Ni3Cu [C2/m], (010) face, film thickness 7.4 Å by PBEsol → E_surf 2.54 J m⁻²
FrNa2SbS4 [I-42m] by HISS → calculated smallest direct gap 4.068 eV
wurtz-stannite Cu2ZnSiS4, Ga at the Cu position, 1 of 8 replaced by PBEsol → substitution energy 1.45 eV
Zr2PtGa2 [P4/mbm], Nb substituting for Zr, 1 in 12 by r²SCAN → N(E) within ~0.4 eV of E_F 0.383 states/eV per atom
Fe3Mo3Co [I4mm] by PBEsol → volume 12.7 Å³ per atom
CaIr2SiGe [P4/nmm], (100) surface, 4.1 Å film by PBEsol → E_surf 1.52 J m⁻²
MnFe5Ni [R3m] by LDA (remark: doubtful: it includes the strain energy of another functional's geometry) → formation energy from the elements 0.23 eV/atom
BaSr [P-3m1], (10-10) face, film thickness 11.0 Å by LDA (remark: doubtful) → N(E) within ~0.2 eV of E_F 1.888 states/eV per atom
InAl2PSb2 [P3m1], (11-20) face, film thickness 4.3 Å by MS-B86bl → electron affinity 3.49 eV
IrCu3 [R-3m], (11-20) surface, 5.2 Å film by PBEsol (remark: doubtful) → N(E) within ~0.2 eV of E_F 0.856 states/eV per atom
FrCdI3 [C2/m] by HSE06 → minimum distance between any two atoms 2.754 angstrom
SrNiCuSi [P-6m2], (11-20) face, film thickness 4.0 Å by HSE06 (remark: doubtful) → N(E) within ~0.2 eV of E_F 0.689 states/eV per atom
NaBe4As3 [P4/mmm], neutral H in an interstitial position, supercell size: 64 atoms by AM05 → net μ_spin per cell 0.980 μ_B
SrCaSb [I4/mmm], (100) face, film thickness 9.7 Å by PBEsol → electron affinity 2.60 eV
PtRh2S4 [I4_1/amd], Bi at the S position, 1 of 16 replaced by BEEF-vdW → N(E) within ~0.4 eV of E_F 0.517 states/eV per atom
Ta7Nb [I4/mmm], (100) surface, 7.0 Å film by r²SCAN+SOC (remark: doubtful: it includes the strain energy of another functional's geometry) → E_surf 2.55 J m⁻²